Calculated properties

third transition state, HF2⁻(aq) cleavage of Si-Si in Si(SiH3)F2-SiH3 (cluster model of Si), 2 further explicit waters, etchant at 1 mol/L, associative path; at this point: Si-O forms and 3 H transfers
functional: ωB97M-V/SMD//B3LYP-D4
intrinsic atomic orbital partial charge on the central silicon atom: 1.65 e
q_IAO(leaving Si): -0.14 e
WBI(Si–O, forming): 0.12

the second transition state in the aqueous cleavage of the Si-Sb bond of SiH2(OH)-SbH2 (a cluster model of antimony-doped silicon) by OH⁻ with N(CH3)4⁺, 3 further explicit waters, etchant at 1 mol/L, its parts already together, direct path with no adduct; at this point: H transfer
functional: ωB97M-V/SMD//B3LYP-D4
intrinsic atomic orbital partial charge on the central silicon atom: 1.35 e
q_IAO(leaving Sb): -0.18 e

the third transition state in the aqueous cleavage of the Si-Ge bond of Si(OH)2F-GeH3 (a cluster model of SiGe) by water, 3 further explicit waters, in pure water, associative path; at this point: H transfer
functional: ωB97M-V/SMD//B3LYP-D4
intrinsic atomic orbital partial charge on the central silicon atom: 2.01 e
q_IAO(leaving Ge): -0.20 e

second intermediate in the aqueous cleavage of the Si-H bond of Si-H at a corner of a ten-atom cage cut from silicon and capped with H, as on a (111) face (a cluster model of silicon) by water (helped by NH3), 3 further explicit waters, etchant at 1 mol/L, associative path; at this point: with the bond broken and a new group on the center
functional: ωB97M-V/SMD//B3LYP-D4
intrinsic atomic orbital partial charge on the central silicon atom: 0.56 e
q_IAO(leaving H): -0.49 e
WBI(Si–O, new bond): 0.78